Calculated properties

c-Si, pair made of substitutional Zn and substitutional Zn, charge +1, spin 1/2, about C2h symmetry, nucleus: Si with 4 Si at 2.35 to 2.36 Å, 5.9 Å from the atom with the most spin, mean of 4 alike | r2SCAN on HSE06 geometries (remark: probably depends on the cell's size; sensitive to the k-mesh; rough, as it's sensitive to the k-mesh; the isotropic part lacks core polarization) | isotropic ²⁹Si hyperfine coupling a -2.02 MHz | axial ²⁹Si hyperfine coupling b (A∥ = a + 2b) -1.20 MHz